crystal  space group  case  functional  remark  result
otherwise H-passivated Si(111) surface  -  reaction CH3* + H* → CH4(g) (recombinative desorption) at two neighbouring top atoms (Si-CH3 and Ge-H), surface cell area 1.15 nm²  RPBE//r2SCAN+rVV10  not checked against measurements; a state with two lone dangling bonds may have a lower, spin-polarized form  E_rxn to fully separated products 1.39 eV; ΔEr to the adsorbed product state, prior to desorption 1.44 eV; energy of desorption of the gaseous product -0.05 eV
wolfram  Im-3m  freestanding [100]-oriented nanowire, 0.62 nm in diameter,, 6-atom repeat unit, axial transport at 300 K  PBEsol on rescaled r2SCAN geometries  not checked against measurements; very sensitive to the Fermi level  G_ball (ΔEF = -0.2 eV) 9.08 G₀; G_ball (ΔEF = -0.1 eV) 9.22 G₀; G_ball (ΔEF = +0.1 eV) 1.66 G₀; G_ball (ΔEF = +0.2 eV) 3.17 G₀
gas-phase dissociation Ir(EtCp)(CO) → Ir(EtCp) + CO  -  -  ωB97M-V//ωB97X-D3(BJ)  not checked against measurements; far from the other functionals; a ground state's spin is unsure  BDE(0 K) 2.79 eV
copper  Fm-3m  freestanding (111) thin film (t = 1.24 nm), 6 atomic layers thick, top surface covered by an ordered hydrogen overlayer at 9 atoms nm⁻²  PBEsol on rescaled r2SCAN geometries  this method missed its lab check on elements' work functions  (Φ_top + Φ_bottom)/2 4.92 eV
gaseous Ga(C12H22N3)H2 (C12H22N3 has SMILES CN(C)Cc1ccc(CNC(C)(C)C)[n-]1)  -  from the crystal with space group C2/c, 4 formula units per primitive cell, hypothetical packing copied from the Al analogue  rev-vdW-DF2  -  μ 1.95 D; average gallium–nitrogen bond length 2.248 Å
fragmentation of gaseous RuF(NH₂) into RuF and NH₂⁻ upon electron capture  -  -  CCSD(T)//ωB97X-D3(BJ)  not checked against measurements  Eth (thermochemical, 0 K) 2.78 eV
gaseous LaCp2  -  name: bis(cyclopentadienyl)lanthanum  PBE0-D3(BJ)//ωB97X-D3(BJ)  not checked against measurements  IE_v 4.60 eV; adiabatic IP 4.62 eV; EA_v 0.38 eV
complex-formation step [Cu(H₂O)₄]⁺ + NO₃⁻ → [Cu(NO₃)(H₂O)₃] + H₂O in aqueous medium  -  ligand, in any protonation state: nitrate  PBE0-D3(BJ)/SMD//B3LYP-D4 with 12 explicit outer waters  the same calculation in ωB97M-V/SMD missed its lab check; the method's mean absolute error on like measurements is 2.2 log units  log10 of the stability constant at 25 °C 0.0
amorphous indium gallium oxide with an atomic In:Ga ratio of 3:1  -  O atom (bonded to 2 In and 1 Ga at 1.87 to 2.15 Å), quenched sample no. 3, free of defects  HSE06 on r2SCAN geometries  such values missed their lab check; a learned potential made the glass  electric quadrupole coupling constant C_Q of the O-17 nucleus 5.86 MHz
B1 magnesium monoxide  -  N dopant on an O site, ground-state configuration in each charge state  HSE  not checked against measurements  (+/0) level relative to the valence band maximum 1.07 eV; pressure derivative of the (+1/0) level position above the valence-band maximum -8 meV/GPa; linear pressure coefficient of E_CBM − ε(+1/0) 73 meV/GPa
Ru (0001), bare  -  reaction Ti(NMe2)4 → Ti(NMe2)3* + NMe2* (Ti(NMe2)4 = tetrakis(dimethylamido)titanium) at a full inhibitor layer of acetic acid (bound by AcOH → C2H3O2* + ½ H2; 7.6 per nm²), A = 1.57 nm², P = 10 Pa  transition-state theory on optB88-vdW//r2SCAN+rVV10  not checked against measurements; from a constrained structure, not a true saddle; its electronic state is in doubt; the inhibitors move aside, over an unknown barrier; with estimated vibrations  log10[k(250 °C)/s⁻¹] for the adsorbed precursor state reacting -53.6
amorphous oxide with a metal composition of In:Ga:Zn = 4:2:3  -  O atom (neighbours In at 2.04 Å (which has 5 O), In at 2.08 Å (5 O), In at 2.15 Å (6 O)), defect-free, quenched sample 3, rearranged to a lower-energy structure, broadened by 1 eV, energy axis aligned to the experimental ZnO peak  r2SCAN with half a core hole  such values missed their lab check; a learned potential made the glass  E_onset (O K-edge, σ = 0.25 Mb) 531.14 eV; E_centroid (O K-edge XAS, 528–548 eV) 538.19 eV; X-ray absorption peak energy Ep (O K edge, 1st of 2 peaks) 533.4 eV; O K-edge XAS peak position (peak 2 of 2) 539.0 eV
carborundum  P6₃mc  (0001) double Shockley stacking fault (6,2), 4H, Zhdanov sequence towards the Si face, in-plane biaxial tension, strain 2%  PBEsol on r2SCAN geometries  not checked against measurements  fault energy per unit area -1.4 mJ/m²
OH-terminated amorphous SiO₂ (4.1 OH nm⁻²)  -  dichlorobis(cyclopentadienyl)hafnium adsorbed on a full inhibitor layer of acetic acid (bound by AcOH + OH* → C2H3O2* + H2O; 3.4 per nm²), less one molecule per cell,, 1.45 nm² surface unit cell  transition-state theory on HSE06-D3(BJ)//r2SCAN+rVV10  not checked against measurements; one patch of a glass that a learned potential made; the slab has a lower form; with estimated vibrations  Arrhenius E_des for intact molecular desorption at 250 °C 0.97 eV; log10 of the molecular desorption rate constant in s⁻¹ at 150 °C 6.0; log10 of the molecular desorption rate constant in s⁻¹ at 250 °C 8.3; log10 of the molecular desorption rate constant in s⁻¹ at 350 °C 9.8
pyridine adsorbed on Si(100)-(2×1), with one F on each dimer atom  -  coverage 0.85 per nm², reacted: its N on 1 Si, 1 of its C on 1 Si, inserted into a surface bond, and in the surface 1 Si-Si bond opened  r2SCAN+rVV10  not checked against measurements; other products may be lower  adsorption energy with surface reaction, referenced to the gas-phase molecule (exothermic negative) -0.70 eV
two-quintuple-layer α-In₂Se₃ slab (tetrahedral sides away from the van der Waals gap) during interlayer slip from AbBcA-BaCcB to AbBcA-CbAaC  -  strain: -4% biaxial, stacking order: bottom → top, anions: uppercase  DFT-LDA  not checked against measurements; a layer's own planes slip at some shifts, so it may keep its form only by symmetry; the LDA lacks long-range dispersion  layer-layer binding energy 10.85 meV/Å^2
a rearranged form of bare β-Ga2O3(010), after replacing 7.3 O per nm² by 2 F each  -  1.37 nm² cell  r2SCAN+rVV10  a rebuilt layer, which a real surface needn't reach; from a provisional projection  baseline mean ICOHP per surviving Ga–O back bond, prior to modification, surface Ga that goes on to bond 1 added F -4.35 eV; avg. ICOHP (Ga–O back bonds, intact), after modification, surface Ga bound to 1 added F -4.61 eV
HfO₂ with the monoclinic P21/c structure, Pb acceptors on 6.25% of the cation sublattice, O-site vacancies (3.12%) providing charge compensation  -  fully relaxed Hf₃₀Pb₂O₆₂ supercell, one special quasi-random structure  r2SCAN+rVV10  -  β 98.6 degrees; cell volume per cation 34.58 Å3
the gas-phase reaction GaMe2(OiPr) + NH3 → GaMe2(NH2) + iPrOH  -  -  CCSD(T)//PBE0-D3(BJ)  not checked against measurements  heat of reaction at 298 K (ΔH, negative if exothermic) 23.8 kJ/mol
one Pd atom on free-standing monolayer 1H-MoS2 with a 21.8° tilt boundary of pentagons and heptagons, with Mo-Mo bonds  -  -  RPBE on r2SCAN+rVV10 geometries  not checked against measurements  out-of-plane migration barrier through the layer from the landing site 2.26 eV
Hf dopant on the Zr site at the 180° (100) domain wall in orthorhombic Pca2_1 Hf₀.₅Zr₀.₅O₂  -  tetragonal distortion pattern retained, polar layers in registry, cations ordered in alternating (001) planes, q = 0, defect at fractional coordinates (0.5, 0, 0.5) of the nonpolar parent, 51 Å² of wall per defect, wall migration without O atoms leaving their cation tetrahedra  HSE06 on r2SCAN+rVV10 geometries  not checked against measurements; depends on the cell's width  intrinsic domain-wall motion barrier (no defect) for the same wall area 0.297 eV
monoclinic HfO₂(-111) hydroxylated to 2.3 bridged and 2.3 terminal OH groups/nm²  -  surface O atom (bonded to 2 Hf, and to Hf of the adsorbate; 0.7 Å below the adsorbate-free surface's top heavy atom; one of 2 alike) beside the adsorbed product of the step O-H* + O-HfI3* → (O)2HfI2* + HI (earlier: HfI4 binds at O-H and loses I as HI), at a coverage of 0.76/nm²  r2SCAN on r2SCAN+rVV10 geometries  the product may have lower forms  ground-state QTAIM charge of O -1.28 e; Bader charge on O in the core-hole state, including the charge of the hole -0.78 e; spread of the O 1s initial-state shifts across like atoms (highest minus lowest) 0.29 eV
gas-phase dissociative ionization e⁻ + NHEt → CH2=NH + CH3⁺ + 2 e⁻  -  parent molecule: ethylaminyl radical  CCSD(T)//ωB97X-D3(BJ)  not checked against measurements  Eth (thermochemical, 0 K) 10.62 eV
a free-standing (100) film of 6 cation layers cut from polar orthorhombic (Pca21) HfO2  -  polar axis c, 1×2 cell, bare, doped with 2 La for Hf and 1 O vacancy per 51 Å² cell, dopants in the second cation layer  LDA on r2SCAN+rVV10 geometries  not checked against measurements; includes a move of the O vacancy to the surface  La dissolution energy from hexagonal-phase La₂O₃, with monoclinic HfO₂ as by-product 0.262 eV per La; change in vacuum-level offset upon doping (face nearer the dopants minus far face) -0.09 eV
MoI₃⁺ formation from gas-phase MoI₄ (e⁻ + MoI₄ → MoI₃⁺ + I + 2e⁻)  -  -  r2SCAN-D4//ωB97X-D3(BJ)  not checked against measurements; includes a large, rough spin-orbit shift  Eth (thermochemical, 0 K) 10.52 eV
one HCl molecule on free-standing monolayer h-BN with a four-atom hole (one N and its three neighbours) whose 6 rim atoms are replaced by O  -  -  transition-state theory on HSE06-D3(BJ) on r2SCAN+rVV10 geometries  not checked against measurements; rough, by a factor of ten or more; no tunnelling  common logarithm of the passage rate in s⁻¹ through one opening from gas at 1 bar and 25 °C -24.8; common logarithm of the passage rate in s⁻¹ through one opening from gas at 1 bar and 400 °C -8.2
the reaction CH3N* → CH3* + N* on Si-terminated IrSi(011) (axes b < a < c)  -  -  harmonic transition-state theory on r2SCAN+rVV10//rev-vdW-DF2  the same calculation in rev-vdW-DF2 missed its lab check on barriers  log10 of the forward rate constant in s⁻¹ at 200 °C -9.7; log10 of the forward rate constant in s⁻¹ at 300 °C -5.7; log10 of the forward rate constant in s⁻¹ at 400 °C -2.9; log10 of the site-normalized backward rate constant in s⁻¹ at unit coverages, 300 °C -6.0
Si + Sn system (two neutral atoms in free space)  -  lowest unrestricted SCF solution located  scalar-relativistic r2SCAN  -  ⟨S²⟩(R = 1.3 Å) 0.00; ⟨S²⟩(R = 1.4 Å) 0.00; ⟨S²⟩(R = 1.5 Å) 0.00; ⟨S²⟩(R = 1.6 Å) 0.00; ⟨S²⟩(R = 1.8 Å) 0.00; ⟨S²⟩(R = 2 Å) 2.01
reactant complex (RC) of the oxidative addition PtCl₂(CO)(g) + CH₄(g) → PtH(CH₃)Cl₂(CO)(g)  -  singlet state  ωB97X-D3(BJ)  -  S_rel (298 K, 1 bar, separated reactants as zero) -138.4 J/(mol K); platinum–hydrogen interatomic distance for the additional bond joining the reactants 2.07 Å; Mayer bond order of the additional Pt–H bond between the two reactants 0.13; sum of Hirshfeld atomic charges Σq over the fragment from reactant 1 -0.14 e
dissociation of [Co(OH)₂(H₂O)₄]⁺ into [Co(OH)₃(H₂O)₃] and H⁺ in aqueous solution  -  -  r2SCAN-D4/SMD//B3LYP-D4 with no outer waters and a literature proton hydration energy  the same calculation in ωB97M-V/SMD missed its lab check; the method's mean absolute error on like measurements is 4.0 log units  negative base-10 logarithm of the acid dissociation constant at 25 °C 5.8
interstitial H in amorphous InGaZnO4  -  168-atom sample no. 8, Fermi level at the conduction band minimum, against ½H2  HISS  a learned potential made the glass; not checked against measurements  formation energy at the most stable site in charge state +1 -0.69 eV; energy of formation at the most favourable site (charge -1, only the hydride included at -1) 0.53 eV; minimum E_form over sites (q = -1, hydroxyl next to 2 trapped electrons) 0.15 eV
Se + Rb system (two neutral atoms in free space)  -  energies in the center-of-mass system, classical scattering by the repulsive branch of the lowest state identified  scalar-relativistic CCSD(T)  not checked against measurements  elastic momentum-transfer cross section Qm at 100 eV 4.69 Å²; elastic momentum-transfer cross section Qm at 300 eV 2.81 Å²; elastic momentum-transfer cross section Qm at 1000 eV 1.47 Å²; elastic momentum-transfer cross section Qm at 3000 eV 0.775 Å²